DFT (r2SCAN) gives the mercury indium fluoride HgIn2F2 [I4/mmm, tetragonal] a Bader partial charge averaged over Hg sites of -0.20 e, a Bader partial charge averaged over In sites of 0.93 e and a Bader partial charge averaged over F sites of -0.83 e.

r2SCAN+rVV10 gives K1 La1 S4 Si1 [P2_1, monoclinic] a Bader partial charge averaged over K sites of 0.85 e, a Bader partial charge averaged over La sites of 1.95 e, a Bader partial charge averaged over Si sites of 2.71 e and a Bader partial charge averaged over S sites of -1.38 e.

DFT (r2SCAN) gives the plutonium tungsten nitride PuWN3 [R3c, rhombohedral] a Bader partial charge averaged over Pu sites of 1.99 e, a Bader partial charge averaged over W sites of 2.56 e and a Bader partial charge averaged over N sites of -1.52 e.

DFT (r2SCAN) gives C1 Ge2 Mo2 Y1 [P4/mmm, tetragonal] a Bader partial charge averaged over Y sites of 1.77 e, a Bader partial charge averaged over Mo sites of 0.67 e, a Bader partial charge averaged over Ge sites of -0.78 e and a Bader partial charge averaged over C sites of -1.56 e.

r2SCAN+U gives NaAg2CrCl6 [P21/c] a Bader partial charge averaged over Na sites of 0.89 e, a Bader partial charge averaged over Ag sites of 0.64 e, a Bader partial charge averaged over Cr sites of 1.67 e and a Bader partial charge averaged over Cl sites of -0.64 e.

r2SCAN+rVV10 gives the thallium rhenium bromide Tl2ReBr6 [Fm-3m, cubic] a Bader partial charge averaged over Tl sites of 0.75 e, a Bader partial charge averaged over Re sites of 1.48 e and a Bader partial charge averaged over Br sites of -0.50 e.

r2SCAN+U predicts that the potassium strontium neptunium oxide KSrNpO4 [I4mm, tetragonal] has a Bader partial charge averaged over K sites of 0.84 e, a Bader partial charge averaged over Sr sites of 1.64 e, a Bader partial charge averaged over Np sites of 2.63 e and a Bader partial charge averaged over O sites of -1.28 e.

r2SCAN+U gives Ag3 Cl2 F6 U1 [C2/m, monoclinic] a Bader partial charge averaged over Ag sites of 0.69 e, a Bader partial charge averaged over U sites of 3.14 e, a Bader partial charge averaged over Cl sites of -0.55 e and a Bader partial charge averaged over F sites of -0.68 e.

r2SCAN+rVV10 predicts that the potassium neptunium tin selenide K3NpSn2Se6 [C2/m, monoclinic] has a Bader partial charge averaged over K sites of 0.80 e, a Bader partial charge averaged over Np sites of 1.87 e, a Bader partial charge averaged over Sn sites of 1.04 e and a Bader partial charge averaged over Se sites of -1.06 e.

r2SCAN+rVV10 predicts that the rubidium samarium dysprosium sulfide Rb3SmDy2S6 [C2/m, monoclinic] has a Bader partial charge averaged over Rb sites of 0.80 e, a Bader partial charge averaged over Sm sites of 1.96 e, a Bader partial charge averaged over Dy sites of 1.97 e and a Bader partial charge averaged over S sites of -1.38 e.

r2SCAN+U gives the strontium tungsten oxide SrW4O12 [Im-3m, cubic] a Bader partial charge averaged over Sr sites of 1.63 e, a Bader partial charge averaged over W sites of 3.11 e and a Bader partial charge averaged over O sites of -1.17 e.

DFT (r2SCAN) predicts that CaNiAu [Imma] has a Bader partial charge averaged over Ca sites of 1.34 e, a Bader partial charge averaged over Ni sites of -0.32 e and a Bader partial charge averaged over Au sites of -1.02 e.

DFT (r2SCAN) predicts that the hafnium gallium phosphide Hf4GaP [P4/mcc, tetragonal] has a Bader partial charge averaged over Hf sites of 0.78 e, a Bader partial charge averaged over Ga sites of -1.47 e and a Bader partial charge averaged over P sites of -1.67 e.

DFT (r2SCAN) gives the scandium manganese germanide Sc3Mn4Ge4 [Immm, orthorhombic] a Bader partial charge averaged over Sc sites of 1.54 e, a Bader partial charge averaged over Mn sites of 0.26 e and a Bader partial charge averaged over Ge sites of -1.41 e.

DFT (r2SCAN) gives the Sr-Pt-In compound Sr8PtIn2 [C2/m, monoclinic] a Bader partial charge averaged over Sr sites of 1.09 e, a Bader partial charge averaged over Pt sites of -3.13 e and a Bader partial charge averaged over In sites of -2.78 e.

DFT (r2SCAN) predicts that the V-Ir-Pt compound V3Ir2Pt [Imma, orthorhombic] has a Bader partial charge averaged over V sites of 1.17 e, a Bader partial charge averaged over Ir sites of -1.19 e and a Bader partial charge averaged over Pt sites of -1.14 e.

DFT (r2SCAN) predicts that the zinc manganese chromium selenide ZnMnCr4Se8 [F-43m, cubic] has a Bader partial charge averaged over Zn sites of 0.84 e, a Bader partial charge averaged over Mn sites of 1.15 e, a Bader partial charge averaged over Cr sites of 1.28 e and a Bader partial charge averaged over Se sites of -0.89 e.

DFT (r2SCAN) predicts that the Nb-V-Co-Sn compound NbVCo2Sn2 [Pm, monoclinic] has a Bader partial charge averaged over Nb sites of 1.13 e, a Bader partial charge averaged over V sites of 1.05 e, a Bader partial charge averaged over Co sites of -1.02 e and a Bader partial charge averaged over Sn sites of -0.07 e.

DFT (r2SCAN) predicts that the barium strontium gold oxide Ba4SrAu2O8 [I4/mmm, tetragonal] has a Bader partial charge averaged over Ba sites of 1.54 e, a Bader partial charge averaged over Sr sites of 1.64 e, a Bader partial charge averaged over Au sites of 0.95 e and a Bader partial charge averaged over O sites of -1.21 e.

DFT (r2SCAN) predicts that Ag2 Hg1 S2 Se2 Si1 [C2, monoclinic] has a Bader partial charge averaged over Ag sites of 0.40 e, a Bader partial charge averaged over Hg sites of 0.53 e, a Bader partial charge averaged over Si sites of 2.43 e, a Bader partial charge averaged over Se sites of -0.81 e and a Bader partial charge averaged over S sites of -1.07 e.

DFT (r2SCAN) predicts that the strontium zirconium oxide Sr4Zr3O10 [Pbca, orthorhombic] has a Bader partial charge averaged over Sr sites of 1.60 e, a Bader partial charge averaged over Zr sites of 2.64 e and a Bader partial charge averaged over O sites of -1.43 e.

DFT (r2SCAN) predicts that As1 H1 Na4 O5 [Pnma, orthorhombic] has a Bader partial charge averaged over Na sites of 0.88 e, a Bader partial charge averaged over H sites of 0.51 e, a Bader partial charge averaged over As sites of 2.75 e and a Bader partial charge averaged over O sites of -1.36 e.

DFT (r2SCAN) predicts that the La-Y-Pd-Ga compound LaYPd2Ga2 [P-3m1, trigonal] has a Bader partial charge averaged over La sites of 1.53 e, a Bader partial charge averaged over Y sites of 1.68 e, a Bader partial charge averaged over Pd sites of -1.26 e and a Bader partial charge averaged over Ga sites of -0.35 e.

DFT (r2SCAN) gives the barium chromium niobium sulfide Ba2CrNbS6 [C2/m, monoclinic] a Bader partial charge averaged over Ba sites of 1.55 e, a Bader partial charge averaged over Cr sites of 1.40 e, a Bader partial charge averaged over Nb sites of 2.07 e and a Bader partial charge averaged over S sites of -1.09 e.

r2SCAN+rVV10 gives Ag2MnGeTe4 [Pmn21] a Bader partial charge averaged over Ag sites of 0.14 e, a Bader partial charge averaged over Mn sites of 0.96 e, a Bader partial charge averaged over Ge sites of 0.48 e and a Bader partial charge averaged over Te sites of -0.43 e.

DFT (r2SCAN) gives the La-Mg-In compound La2MgIn8 [P4/mmm, tetragonal] a Bader partial charge averaged over La sites of 1.25 e, a Bader partial charge averaged over Mg sites of 1.50 e and a Bader partial charge averaged over In sites of -0.50 e.

DFT (r2SCAN) predicts that tuite (Ca3(PO4)2) has a Bader partial charge averaged over Ca sites of 1.66 e, a Bader partial charge averaged over P sites of 3.88 e and a Bader partial charge averaged over O sites of -1.59 e.

DFT (r2SCAN) predicts that the Mg-Ga-Bi compound Mg6Ga5Bi [Cmmm, orthorhombic] has a Bader partial charge averaged over Mg sites of 1.50 e, a Bader partial charge averaged over Ga sites of -1.48 e and a Bader partial charge averaged over Bi sites of -1.60 e.

DFT (r2SCAN) gives Ba3In2O4S2 [I4/mmm] a Bader partial charge averaged over Ba sites of 1.51 e, a Bader partial charge averaged over In sites of 1.69 e, a Bader partial charge averaged over O sites of -1.36 e and a Bader partial charge averaged over S sites of -1.25 e.

r2SCAN+rVV10 predicts that Ag1 Br6 K2 Sb1 [P2_1/c, monoclinic] has a Bader partial charge averaged over K sites of 0.86 e, a Bader partial charge averaged over Ag sites of 0.55 e, a Bader partial charge averaged over Sb sites of 1.40 e and a Bader partial charge averaged over Br sites of -0.61 e.

DFT (r2SCAN) predicts that the palladium zirconium germanide Pd2ZrGe [Cmcm, orthorhombic] has a Bader partial charge averaged over Pd sites of -0.78 e, a Bader partial charge averaged over Zr sites of 1.73 e and a Bader partial charge averaged over Ge sites of -0.18 e.

r2SCAN+rVV10 predicts that Br1 H2 Rb1 S1 [Pmma, orthorhombic] has a Bader partial charge averaged over Rb sites of 0.85 e, a Bader partial charge averaged over H sites of 0.05 e, a Bader partial charge averaged over S sites of -0.17 e and a Bader partial charge averaged over Br sites of -0.78 e.